Simulation summary

Crystal	Space group	System	expt.	Functional	Result
Pr₃HfAs₂F₇	P6₃/mmc	-	-	DFT-r2SCAN	calculated density 7.05 g cm⁻³; energy above the lowest-energy combination of other phases 28 meV atom⁻¹
Ga(SeO₄)F	C2/c	-	-	a calculation of effective masses (r²SCAN on HSE06's structure, without spin-orbit coupling)	m*_DOS,e 0.49 m₀; hole DOS mass 3.27 m₀; average effective mass of holes 3.39 m₀; minimum CB to CB+1 separation ΔE_min around the CBM 1.50 eV; lightest principal electron mass 0.46 m₀; largest principal value of the conduction-band effective mass tensor 0.55 m₀
rock-salt ScN	Fm-3m	carriers: holes, per-atom: 0.1	-	DFT-r2SCAN	r2SCAN T_c for p-type doping of 0.1 holes per atom 0.0 K; r2SCAN superconducting transition temperature from anisotropic theory with 0.1 holes per atom 0.0 K; λ (r2SCAN, 0.1 holes/atom) 0.20; ω_log (r2SCAN, 0.1 holes/atom) 46.9 meV
BaYb₃O₄	R3̄m	-	-	DFT-r2SCAN	volume per atom 15.2 Å³/atom
Al2Ti6N9H2	P-3m1	spin-orbit: if heavy	-	linear response in r²SCAN	λ_e-ph 0.67
Al₄Ge₂SiBS₄	P3m1	spin-orbit: if heavy	-	isotropic Eliashberg theory in r²SCAN	r2SCAN superconducting transition temperature from isotropic Eliashberg theory including any spin-orbit correction 0.0 K
PtSe	P42/m	-	-	DFT-r2SCAN	magnetic moment per atom 0.00 μB per atom
Mg₃V₂O₈ (magnesium orthovanadate)	R3̄m	-	-	DFT-HSE06	ΔH_f -2.66 eV atom⁻¹
NaCl-type lutetium(III) nitride	-	-	density 11.59 g/cm³ (cubic, theoretical density)	DFT-r2SCAN	calculated density 11.81 g cm⁻³; energy above the lowest-energy combination of other phases -730 meV atom⁻¹; crystal binding energy relative to isolated atoms 6.63 eV atom⁻¹
MoBO₃	C2/c	-	-	r²SCAN+U	ΔH_f -2.26 eV atom⁻¹
Sc₇Ti₂TaN₁₀	P1̄	-	-	r²SCAN, for the best-conducting or the mean polarisation	lowest plasmon energy (best-conducting or mean polarization) 1.98 eV
YTiSbO₆	Pna2₁	-	-	DFT-r2SCAN	volume per atom 11.7 Å³/atom